formula  system  method  remark  result
the gas-phase dissociative electron attachment e⁻ + GeH3Cl → GeH3 + Cl⁻  -  ωB97M-V//ωB97X-D3(BJ)  not checked against measurements  thermochemical threshold E$_{th}$(0 K) 0.51 eV
H interstitial in amorphous In-Ga-Zn-O (In:Ga:Zn = 3:2:1)  174-atom sample no. 4  DFT-r2SCAN  a learned potential made the glass; not checked against measurements; the RPA puts such levels lower in energy; the trap may ionise in a larger cell  (+1/-1) charge transition level below the conduction band minimum, between the most stable site of each charge state -0.88 eV
ordinary Zn–O bond in the vicinity of the interface of amorphous Al$_{2}$O$_{3}$ on amorphous InGa$_{3}$Zn$_{2}$O$_{8}$  0.5 Å into the amorphous InGa3Zn2O8 from interface 2, total charge 0, reaction: Zn-O + H2 → Zn-H + H-O  DFT-r2SCAN  one path at one site in one model; the H2 is bound to the site; the start is hardly a minimum; only H's modes are counted, with one too many at the saddle; not checked against measurements  ΔZPE of the forward barrier for H -0.011 eV; change in forward barrier height due to zero-point energy, deuterated -0.008 eV; zero-point energy correction to the reverse barrier for hydrogen -0.063 eV; change in reverse barrier height due to zero-point energy, D case -0.045 eV; reaction ZPE change, products minus reactants, with ¹H 0.052 eV; ZPE correction to ΔE$_{rxn}$ with D in place of H 0.037 eV
the gas-phase dissociation PtOBr⁻ → PtO + Br⁻  -  ωB97M-V//ωB97X-D3(BJ)  not checked against measurements  fragmentation energy at 0 K 3.10 eV